Calculated properties

1. tungstenite (WS2) in P63/mmc, hexagonal, point defect C_S, 2H polytype, at the measured lattice, charge -2, C3v symmetry, local vibrational mode: the highest of 3, 2-fold degenerate: r2SCAN meta-GGA harmonic wavenumber 641 cm-1, harmonic wavenumber (from the fewer displacements used to compare functionals) 647 cm-1, harmonic wavenumber (¹³C in place of ¹²C at the defect's C) 617 cm-1
2. baddeleyite-type HfO2, point defect Br_O, charge +2, spin 1/2, on the O site with 3 Hf at a mean 2.08 Å, about C1 symmetry, nucleus: Hf with 7 O at 2.04 to 2.30 Å, 2.12 Å from the atom with the most spin: PBEsol on HSE06 geometries (remark: this charge is never the stable one) net spin on the atom (in its Voronoi cell) -0.005 electrons
3. reaction Al(C2H5)2(EtCp)* → Al(C2H5)2* + (EtCp)* on Al-terminated Ni2Al3(10-11): RPBE//rev-vdW-DF2 (remark: this method puts whole depositions too far uphill; an adsorbate's ring lies on the surface, and has nearly left its metal) reaction energy (each species adsorbed separately) -0.54 eV
4. amorphous GaZnO_x (Ga/Zn = 5/1), O atom (bonded to 3 Ga; 2.37 Å from the defect) at interstitial H (charge +1; as a hydroxyl; nearest metals Ga at 2.4 Å, Ga at 2.5 Å, Ga at 2.9 Å, Ga at 3.0 Å and Ga at 3.0 Å): HSE06 on r2SCAN geometries (remark: such values missed their lab check; a learned potential made the glass) quadrupole coupling C_Q of ¹⁷O 3.47 MHz
5. V2AlC in P63/mmc, Be on C's site: RPBE on r2SCAN geometries (remark: not checked against measurements) solution energy (against bulk Be and diamond) 3.06 eV
6. amorphous InGaZnO4 surface with OH at an areal density of 6.9 nm⁻², O atom (in C2H7O3Sn; bonded to C and Sn, and to Zn of the surface; accepting an H bond from O) of the adsorbed product of the step O-Sn(OMe)3* + H2O → O-Sn(OH)(OMe)2* + MeOH (earlier: Sn(OMe)4 monomer binds at O-H and loses OMe as MeOH), coverage 0.86 per nm²: r2SCAN ΔSCF on r2SCAN+rVV10 geometries (remark: its lab check passed, but had no case like this; one small patch, and a learned potential made the glass; the surface is metastable, as it has a lower form; the product may have lower forms) core-level O 1s binding energy (from the vacuum level of the adsorbate-free surface, calibrated to one measured line) 536.56 eV, core-level O 1s binding-energy shift (relative to the substrate's own line) 2.01 eV, initial-state part of the O 1s shift (relative to the substrate's own line) 1.03 eV, final-state (screening) part of the O 1s shift (relative to the substrate's own line) 0.98 eV
7. interstitially incorporated Be in amorphous W50Si20N30, relaxed from the largest voids, mean over sites: RPBE on r2SCAN geometries (remark: not checked against measurements; a learned potential made the glass) solution energy (against bulk Be) -0.31 eV
8. 4H-SiC in P63mc, O on C's site next to a vacancy of C, on the hexagonal site of C and the quasi-cubic site of C, net spin 1 μB at charge +3 and 0 μB at charge +2: r2SCAN meta-GGA (remark: one charge is never the lowest (negative U); the pair isn't bound at some charges; one charge would lose its carrier to a band; from an extrapolated curve; such barriers missed their lab check, and real ones can be far lower) classical capture barrier from the configuration-coordinate curves (electron capture at charge +3) 2.24 eV
9. Ga3AlP4 in P-43m, interstitial Na, an ordered alloy: DD-RSH-CAM + a hydrogenic model with r2SCAN's band mass (remark: a lower state may be missing; this method missed its lab check) transition level above valence band (+1/0) 2.33 eV, transition level below conduction band (+1/0) 0.04 eV
10. galena (PbS) in Fm-3m, W on Pb's site: DD-RSH-CAM distance from the W atom to its nearest neighbour, S (charge +4) 2.38 Å, displacement of the W atom from the lattice site (charge +4) 0.01 Å, distance from the W atom to its nearest neighbour, S (charge +3) 2.45 Å, displacement of the W atom from the lattice site (charge +3) 0.00 Å, distance from the W atom to its nearest neighbour, S (charge +2) 2.48 Å, displacement of the W atom from the lattice site (charge +2) 0.04 Å
11. amorphous In-Ga-Zn oxide (In:Ga:Zn = 3:1:1), Zn atom (bonded to 4 O; 2.68 Å from the defect) at interstitial H (charge +1; as a hydroxyl; nearest metals Ga at 2.4 Å, Zn at 2.4 Å, Zn at 2.7 Å, In at 3.0 Å and In at 3.2 Å): LAK on r2SCAN geometries (remark: such values missed their lab check; a learned potential made the glass; the sign means little, as η is near 1) quadrupole coupling C_Q of ⁶⁷Zn -27.9 MHz
12. α-cristobalite SiO2(101) with 4.9 single silanols per nm², band of the bend of OH bonded to Si (mixed with the motion of the slab's own bonds; the lower in wavenumber of 2 such; one mode per cell) at the reacting site after the step O-HfBr3* + NH3 → O-HfBr2(NH2)* + HBr (earlier: HfBr4 binds at O-H and loses Br as HBr), 1.6 nm² cell: rev-vdW-DF2 (remark: such values missed their lab check in r2SCAN+rVV10; the product may have lower forms; less sure, as it couples to atoms that were held) harmonic wavenumber 848 cm-1
13. one S atom on free-standing monolayer 1H-WS2 with one S vacancy in the upper face, at the transition state for passing through: r2SCAN+rVV10 (remark: bonds of the sheet break open; the guest pulls one of the sheet's atoms from its place; changing places with one of the sheet's atoms may be far easier) harmonic wavenumber of the guest with the sheet held still (highest mode) 542 cm-1, harmonic wavenumber of the guest with the sheet held still (2nd highest mode) 469 cm-1, harmonic wavenumber of the guest with the sheet held still (3rd highest mode, negative if imaginary) -175 cm-1
14. sapphire (Al2O3), (C_O + N_O) complex, in its lowest form at each charge: r2SCAN meta-GGA (remark: the spin is unsure; not checked against measurements) transition level above valence band (+1/0) 2.75 eV, pressure coefficient of the transition level's height above the valence band (+1/0) -3 meV/GPa, pressure coefficient of the transition level's depth below the conduction band (+1/0) 53 meV/GPa
15. dissociative attachment process e + FeI(CO)3 → I⁻ + Fe(CO)3 in the gas phase: CCSD(T)//ωB97X-D3(BJ) (remark: not checked against measurements; some of this molecule's thresholds have a large triples correction; a ground state's spin is unsure; spin-contaminated) thermochemical threshold energy at 0 K -0.39 eV
16. SiHCl3 adsorbed on Ru/Si-terminated CsCl-type RuSi(110) precovered with 3.1 PF3 per nm², 0.97 nm² cell: rev-vdW-DF2 net Bader charge on the adsorbate 0.00 e, work function change on adsorption 0.11 eV, highest harmonic wavenumber of the adsorbate 2219 cm-1